First-principles data

## HfO12Sn4Zr3 [P1], N_O
the study of a defect in HSE06 (in r2SCAN+rVV10's lattice) results
defect acceptor ionization energy EA − EV calculated with HSE06: 0.21 eV
deepest defect energy level above the VBM or below the CBM, whichever is closer (DFT-HSE06): 0.21 eV

## LuScO2 [R-3m], compare: mixture
RPBE results
DFT-RPBE band gap energy Eg: 0.00 eV

## YInTe2 [R-3m]
r2SCANh results
mean atomic volume: 34.2 Å3/atom

## Cd2GeN4Sn [I-42m]
r2SCAN+rVV10 results
magnetic moment per atom: 0.00 μ_B/atom

## In2Se4Sr [R-3m], (0001) facet
r2SCAN+rVV10 results
surface energy per unit area: 0.13 J/m^2

## Ca3GeSSe3 [R3m]
r2SCAN+rVV10 results
incompressibility: 50 GPa

## LiScRh4Ga2 [R-3m], (0001) surface
DFT (r2SCAN) results
surface energy per unit area: 1.72 J/m^2

## Bi2O2(SO4) [C2/c]
r2SCAN+rVV10 results
modulus of rigidity: 44 GPa
modulus of elasticity: 116 GPa